formula	space group	theory	Si-site bond length averaged over the 12 nearest neighbours [angstrom]
Zr3TiSiAl3	Pm	GGA-PBE	2.904